Simulation summary

compound, space group, system, method, remark, result
V_O with 2 added F near the a-SiO₂/a-InGaZnO₄ interface, -, "within non-crystalline InGaZnO₄, 0.8 Å from interface no. 1", HSE, one site in one model; includes a wider rearrangement of the stack; this method missed its lab check, thermodynamic charge-state transition energy (+2/0) measured from the valence band top of amorphous InGaZnO₄ 1.20 eV
CH₄* → CH₃* + H* on the Si-terminated C54-TiSi₂(111) surface, -, -, RPBE//rev-vdW-DF2, -, forward activation barrier from the adsorbed reactant 1.71 eV; saddle-point energy with respect to the gaseous reactant 1.77 eV
single N-for-S substitution in a freestanding 2H-MoS₂ monolayer strained in plane to ε_xx = ε_yy = +2%, -, -, rev-vdW-DF2, -, most stable charge state for E_F at midgap 0.00 e
InGaZnO₄ in the amorphous state, -, "O atom (neighbours Ga at 2.03 Å (which has 5 O), Ga at 2.07 Å (5 O), In at 2.08 Å (5 O), In at 2.20 Å (6 O); 2.53 Å from the defect) at an O vacancy holding two H (charge +1; as two H on metals; the missing O was bonded to 3 In and 1 Zn; nearest metals Zn at 1.7 Å, In at 2.3 Å, In at 2.3 Å, In at 2.5 Å and Zn at 3.0 Å)", HSE06 on r2SCAN geometries, a learned potential made the glass; the structure isn't a minimum in HSE06; this form is never the stable one in HSE06, ¹⁷O isotropic hyperfine coupling constant -12.0 MHz; smallest-magnitude principal component of the oxygen-17 hyperfine interaction -1.8 MHz; ¹⁷O hyperfine coupling A_yy (intermediate-magnitude principal value) -1.9 MHz; largest-magnitude principal component of the oxygen-17 hyperfine interaction -32.3 MHz
"Ir(111) surface carrying 7.9 adsorbed bromine atoms per nm², with no termination before adsorption", -, "removal of one surface atom as IrBr(g), surface unit cell of 0.76 nm²", RPBE//r2SCAN+rVV10, not checked against measurements; an upper bound, "energy required for removal at the least strongly held site found, any ligands being taken from the surface 4.91 eV"
"aniline adsorbed on bare cubic TaN(100), distorted", -, "adsorbed without dissociation, 0.65/nm²", r2SCAN+rVV10, "the thin slab distorts; the surface is metastable, as it has a lower form", net Bader charge of the adsorbate -0.94 e; change in work function on adsorption (ΔΦ) -0.23 eV
diamond cubic Si, Fd-3m, "interstitial F next to interstitial F, in its lowest form at each charge", DD-r2SCAN, the pair may not be bound; one charge would lose its carrier to a band, "(+2/0) transition level above the valence band -0.07 eV; dε(+2/0)/dP, referenced to the VBM -34 meV/GPa; ∂(E_CBM − ε(+2/0))/∂P 17 meV/GPa"
gas-phase reaction VCl4 + NH3 → VCl3(NH2) + HCl, -, -, r2SCAN-D4//PBE0-D3(BJ), not checked against measurements; the barrier from the reactants' complex may be much higher, "Δ‡H (one step, 298 K, from separated reactants) 55.5 kJ/mol"
isolated neutral Cl–Ti atom pair, -, "unrestricted formalism, lowest electronic state obtained", scalar-relativistic PBE0, unlike r2SCAN's, twice the total spin projection (2S_z) at 1.1 Å 3; twice the total spin projection (2S_z) at 1.8 Å 1
AlH(EtCp) adsorbed on Al/Ir-terminated IrAl(110), -, -, rev-vdW-DF2, this method missed its lab check, "E_f [reference phases: Al(s), CH₄(g), H₂(g)] 4.20 eV"
amorphous In-Ga-Zn oxide (In:Ga:Zn = 3:1:2), -, "In atom (bonded to 4 O at 1.99 to 2.05 Å), defect-free, quenched sample 5", r2SCAN with semicore states, "such values missed their lab check, which had only other elements; a learned potential made the glass", C_Q (e²qQ/h) of ¹¹⁵In 158 MHz
gaseous BCl(NH2)⁻, -, "singlet, anion of: amidochloroboron", ωB97X-D3(BJ), -, r(B-Cl) 1.968 angstrom; r(B-N) 1.427 angstrom; Cl-B-N bond angle 103 degrees
"bare ruthenium(0001) versus amorphous Ta₂O₅, OH coverage 4.7 nm⁻²", -, "initial uptake of bis(ethylcyclopentadienyl)ruthenium after the inhibitor butylphosphonic acid (100 Pa; a full layer wherever it stays), p_precursor = 10 Pa", transition-state theory on optB88-vdW//r2SCAN+rVV10 (no better than guessing on published processes), "r2SCAN+rVV10 missed its lab check on sticking probabilities; first steps on ideal surfaces, not a film's selectivity; one patch of a glass that a learned potential made; the slab has a lower form; this approach missed its lab check on selectivity; uptake on Ru(0001) may be too low; uptake on Ta2O5 may be too low", log10[uptake rate on Ru(0001) / uptake rate on Ta₂O₅] at 150 °C -15.8; log10[uptake rate on Ru(0001) / uptake rate on Ta₂O₅] at 250 °C -12.6
added hydrogen atom in amorphous Ti₃₇Al₂₇C₃₆, -, "mean of the supercells, without zero-point correction", RPBE on rescaled r2SCAN geometries, not checked against measurements; for H in metallic glasses such barriers are mostly above the measured ones; a learned potential made the glass, overall activation barrier per atom for permeation from H₂ in the gas phase 0.67 eV; diffusivity activation energy (E_a) 0.93 eV
w-ZnO with a 180° domain wall on (101̄0), -, "zigzag inversion domain boundary of IDB* type, (0001) biaxial strain of -2%", r²SCAN, not checked against measurements, domain-wall energy 190.5 mJ/m²; domain-wall sideways-motion barrier per unit area (entire wall advancing one step) 308.5 mJ/m²; polarization change across the domain wall 186.8 μC/cm²
intermetallic Al₃Sc, "Pm3̄m, No. 221", "Al-site Co at the (111) superlattice intrinsic stacking fault, fault vector 1/3[1̄1̄2]", r²SCAN, -, μ(Co) at the nearest site to the fault plane 1.41 μB; magnetic moment of the cobalt atom at a site remote from the fault plane 1.59 μB
"Mo(100) surface carrying 2.5 adsorbed nitrogen atoms per nm², with no termination before adsorption", -, "removal of one surface atom as Mo(g), surface unit cell of 0.79 nm²", RPBE//r2SCAN+rVV10, not checked against measurements; an upper bound; r2SCAN+rVV10's magnetism here may be an artefact, "energy required for removal at the least strongly held site found, any ligands being taken from the surface 6.04 eV"
cleavage of the Si–C bond in Si(OH)₃-C(SiH₃)₃ (model cluster for SiC or SiCO) by aqueous F⁻, -, "3 additional explicit water molecules, 1 M etchant, associative mechanism", r2SCAN-D4/SMD//B3LYP-D4, this method missed its lab check; the change with temperature is unreliable, log10 of the per-bond transition state theory rate in s⁻¹ at 80 °C in 1 M etchant 1.4
Cu_i in amorphous In₂O₃, -, E_F at midgap, r²SCAN, not checked against measurements; a learned potential made the glass, energetically favored charge state 2 e
non-crystalline In–Ga–Zn oxide with [In]:[Ga]:[Zn] = 5:1:6, -, "O atom (neighbours In at 2.10 Å (which has 5 O), In at 2.10 Å (5 O), In at 2.19 Å (5 O), In at 2.60 Å (6 O)), defect-free quenched configuration #1, spectral broadening 1 eV, measured ZnO peak used as the energy calibration standard", r2SCAN with half a core hole, not checked against measurements; a learned potential made the glass, "O K-edge absorption intensity at the top of peak 1 of 4 (as a cross section) 1.24 Mb; cross section at the 2nd of 4 maxima in the O K-edge NEXAFS 0.87 Mb; peak absorption cross section σ_peak at the oxygen K edge (3rd peak out of 4) 0.99 Mb; O K-edge NEXAFS peak height (absolute cross section, 4th of 4 peaks) 0.60 Mb"
gas-phase dissociative ionization e⁻ + HfMe(NMe2) → Hf(NMe2)⁺ + CH3 + 2 e⁻, -, -, CCSD(T)//ωB97X-D3(BJ), not checked against measurements; the spin-orbit correction may lower a closed shell slightly too much; spin-contaminated, thermochemical threshold E_th(0 K) 8.98 eV
amorphous In-Zn-O with In:Zn = 1:1, -, "In atom (bonded to 6 O; to 5 O without the defect; 2.55 Å from the defect) at interstitial H (charge -1; as a hydroxyl; nearest metals Zn at 2.2 Å, Zn at 2.4 Å, In at 2.6 Å, In at 2.6 Å and In at 2.7 Å)", LAK on r2SCAN geometries, "such values missed their lab check, which had only other elements; a learned potential made the glass; metals trap two of the electrons, and in HSE06 such forms are almost never as stable as charge +1; includes a lasting rearrangement of the glass; the sign means little, as η is near 1", C_Q (e²qQ/h) of ¹¹⁵In 126 MHz
non-crystalline In–Ga–Zn oxide with [In]:[Ga]:[Zn] = 1:2:1, -, "O atom (neighbours Ga at 1.85 Å (which has 3 O), In at 2.16 Å (4 O), In at 2.22 Å (5 O); 3.43 Å from the defect) at an O vacancy (charge +1; the missing O was bonded to 2 Ga and 1 Zn; nearest metals Zn at 1.8 Å, Ga at 1.8 Å, Ga at 2.9 Å, Ga at 3.2 Å and Ga at 3.2 Å)", LAK on r2SCAN geometries, not checked against measurements; a learned potential made the glass; this form is never the stable one in HSE06, ¹⁷O isotropic hyperfine coupling constant -35.6 MHz; smallest-magnitude principal component of the oxygen-17 hyperfine interaction -24.5 MHz; ¹⁷O hyperfine coupling A_yy (intermediate-magnitude principal value) -25.0 MHz; largest-magnitude principal component of the oxygen-17 hyperfine interaction -57.3 MHz
"erbium-doped GaN, rocksalt phase, doping level 8.33% of cation sites", -, "unstressed, disorder represented by a single Ga₄₄Er₄N₄₈ quasirandom cell", HSE06 on r2SCAN+rVV10 geometries, not checked against measurements; 4f levels left out, "ΔE_VBM with respect to the wurtzite phase (aligned at anion sites) 0.37 eV; conduction band minimum relative to that of the wurtzite phase, anion-aligned -1.01 eV"
bare monoclinic HfO2(001), -, "N atom (bonded to 2 H and C, and to Hf of the surface; donating an H bond to O) of intact adsorbed aniline, coverage 0.95 per nm²", r2SCAN ΔSCF on r2SCAN+rVV10 geometries, "not checked against measurements; the surface is metastable, as it has a lower form", N 1s XPS chemical shift vs. N bonded to 2 H and C in gas-phase aniline (C6H5NH2) 0.49 eV; initial-state part of the N 1s shift (relative to N bonded to 2 H and C in gaseous aniline) 1.95 eV; final-state (screening) part of the N 1s shift (relative to N bonded to 2 H and C in gaseous aniline) -1.46 eV
"ionizing electron–HCNH collision in the gas phase that yields the NH cation, a neutral CH fragment and 2 free electrons", -, parent molecule: iminomethyl radical, B2GP-PLYP-D3(BJ)//ωB97X-D3(BJ), not checked against measurements; a ground state's spin is unsure, thermochemical threshold E_th(0 K) 20.48 eV
substitutional N at the O site in a-InGaZnO with In:Ga:Zn = 2:1:2, -, "charge -1, as a nitride ion, with N bonded to Ga at 1.89 Å, Zn at 1.92 Å, Zn at 1.92 Å, In at 2.13 Å", r²SCAN, a learned potential made the glass, "ω_max of the defect (harmonic, host fixed) 690 cm-1; Bader charge on that N atom -1.58 e"
clean (111) surface of platinum, -, "reaction HfCpCl3 → Hf(C5H5)Cl2* + Cl* (HfCpCl3 = trichloro(cyclopentadienyl)hafnium), 1.07 nm² surface unit cell", optB88-vdW//r2SCAN+rVV10, r2SCAN+rVV10 missed its lab check on barriers; its electronic state is in doubt, activation barrier from the adsorbed state 0.21 eV; E_TS relative to the separated reactants -1.31 eV
an isolated pair of neutral Kr and In atoms, -, lowest electronic state found, scalar-relativistic r2SCAN, -, HOMO level at 3.5 Å separation -2.99 eV
amorphous In-Zn-O with In:Zn = 1:3, -, "O atom (bonded to 4 Zn; 3.24 Å from the defect) at an O vacancy holding one H (charge +1; as H on metal; the missing O was bonded to 2 In and 1 Zn; nearest metals Zn at 1.8 Å, In at 2.1 Å, Zn at 2.7 Å, In at 2.7 Å and Zn at 2.9 Å)", r²SCAN, such values missed their lab check; a learned potential made the glass; includes a lasting rearrangement of the glass, ¹⁷O quadrupole coupling constant (C_Q) -2.54 MHz; asymmetry parameter η of the electric field gradient tensor 0.51
pristine β-Si₃N₄(0001), -, "C atom (bonded to H, 2 C and Ru; one of 8 alike) of intact adsorbed RuCp2, adsorbate coverage of 0.67 per nm²", PBEsol ΔSCF on r2SCAN+rVV10 geometries, "its lab check passed, but had no case like this; the surface is metastable, as it has a lower form; partly dissociated, with a bond stretched by over 18%", "C 1s BE (vs. E_vac of the adsorbate-free surface, one-point calibration to experiment) 291.45 eV"
bare TiN(100) slab, -, "reaction Ru(tmm)(CO)3 → Ru(tmm)(CO)2* + CO* (Ru(tmm)(CO)3 = tricarbonyl(trimethylenemethane)ruthenium) at a full inhibitor layer of ethanol (bound by EtOH → C2H5O* + ½ H2; 6.7 per nm²), less one molecule per cell,, 1.78 nm² surface unit cell", rev-vdW-DF2//r2SCAN+rVV10, not checked against measurements, "E_TS relative to the separated reactants 1.48 eV; activation barrier from the adsorbed state 1.97 eV; shift of the transition-state energy by the inhibitor, inhibited less uninhibited surface, each at its best site 1.77 eV; energy of the adsorbed products relative to the separated reactants 1.30 eV"